First-principles data

GGA-PBEsol predicts that the monoclinic polymorph of Hf$_{0.5}$Zr$_{0.5}$O$_{2}$ (space group P21/c) (clamped to the polar phase's (001) plane at -3% biaxial strain, in its own lowest orientation, one quasi-random Hf16Zr16O64 cell) (remark: not checked against measurements) has a total energy difference with respect to the Pca2_1 ferroelectric film of -47.7 meV per formula unit.

r²SCAN predicts that antipolar orthorhombic (Pbca) ZrO2 with Y on 6.25% of the cation sites and compensating vacancies on 1.56% of the O sites (clamped to the polar phase's (001) plane at -2% biaxial strain, in its own lowest orientation, one quasi-random Zr30Y2O63 cell) (remark: not checked against measurements) has a total energy difference with respect to the Pca2_1 ferroelectric film of -34.4 meV per formula unit.

r²SCAN predicts that monoclinic (P21/c) HfO2 (clamped to the polar phase's (001) plane at -3% biaxial strain, in its own lowest orientation) (remark: not checked against measurements) has a total energy difference with respect to the Pca2_1 ferroelectric film of -55.1 meV per formula unit.

r2SCAN+rVV10 gives Ca-doped antipolar orthorhombic Pbca HfO$_{2}$ with 3.12% Ca on the cation sites and 1.56% charge-compensating O vacancies on the O sites (clamped to the polar phase's (111) plane at -1% biaxial strain, in its own lowest orientation, one quasi-random Hf31CaO63 cell) (remark: not checked against measurements) a total energy difference with respect to the Pca2_1 ferroelectric film of -21.1 meV per formula unit.

GGA-PBEsol gives t-HfO$_{2}$:Ba (P42/nmc) with 3.12% Ba on the cation sublattice and 1.56% charge-compensating V_O on the O sublattice (clamped to the polar phase's (111) plane at -1% biaxial strain, in its own lowest orientation, one quasi-random Hf31BaO63 cell) (remark: the same calculation in r2SCAN+rVV10 missed its lab check; the tetragonal cell is distorted, and is tetragonal only on average) a total energy difference with respect to the Pca2_1 ferroelectric film of 44.2 meV per formula unit.

GGA-PBEsol gives the tetragonal polymorph of Hf$_{0.5}$Zr$_{0.5}$O$_{2}$ (P42/nmc) with germanium replacing 6.25% of the host cations (clamped to the polar phase's (111) plane at +1% biaxial strain, in its own lowest orientation, one quasi-random Hf15Zr15Ge2O64 cell) (remark: the same calculation in r2SCAN+rVV10 missed its lab check; the tetragonal cell is distorted, and is tetragonal only on average) a total energy difference with respect to the Pca2_1 ferroelectric film of 4.4 meV per formula unit.

HSE06 on r2SCAN+rVV10 geometries predicts that polar orthorhombic (Pca21) ZrO$_{2}$ with Ti on 6.25% of the cation sites (clamped to the polar phase's (001) plane at -3% biaxial strain, in its own lowest orientation, one quasi-random Zr30Ti2O64 cell) (remark: not checked against measurements) has a total energy difference with respect to the Pca2_1 ferroelectric film of -55.5 meV per formula unit.

r²SCAN gives antipolar orthorhombic (Pbca) ZrO2 with Al on 6.25% of the cation sites and compensating vacancies on 1.56% of the O sites (clamped to the polar phase's (001) plane at -1% biaxial strain, in its own lowest orientation, one quasi-random Zr30Al2O63 cell) (remark: not checked against measurements) a total energy difference with respect to the Pca2_1 ferroelectric film of 5.6 meV per formula unit.

HSE06 on r2SCAN+rVV10 geometries predicts that monoclinic (P21/c) ZrO2 (clamped to the polar phase's (001) plane at +2% biaxial strain, in its own lowest orientation) (remark: not checked against measurements) has a total energy difference with respect to the Pca2_1 ferroelectric film of -100.4 meV per formula unit.

HSE06 on r2SCAN+rVV10 geometries gives t-HfO$_{2}$:Mg (P42/nmc) with 3.12% Mg on the cation sublattice and 1.56% charge-compensating V_O on the O sublattice (clamped to the polar phase's (001) plane at -2% biaxial strain, in its own lowest orientation, one quasi-random Hf31MgO63 cell) (remark: the same calculation in r2SCAN+rVV10 missed its lab check) a total energy difference with respect to the Pca2_1 ferroelectric film of 42.0 meV per formula unit.

r²SCAN gives polar o-ZrO$_{2}$ with 3.12% of the cations replaced by Mg and 1.56% of the O sites left vacant as compensation (clamped to the polar phase's (111) plane at -1% biaxial strain, in its own lowest orientation, one quasi-random Zr31MgO63 cell) (remark: not checked against measurements) a total energy difference with respect to the Pca2_1 ferroelectric film of 0.0 meV per formula unit.

GGA-PBEsol gives t-Hf$_{0.5}$Zr$_{0.5}$O$_{2}$:La (P42/nmc) with 6.25% La on the cation sublattice and 1.56% charge-compensating V_O on the O sublattice (clamped to the polar phase's (111) plane at +3% biaxial strain, in its own lowest orientation, one quasi-random Hf15Zr15La2O63 cell) (remark: the same calculation in r2SCAN+rVV10 missed its lab check; the tetragonal cell is distorted, and is tetragonal only on average) a total energy difference with respect to the Pca2_1 ferroelectric film of 2.0 meV per formula unit.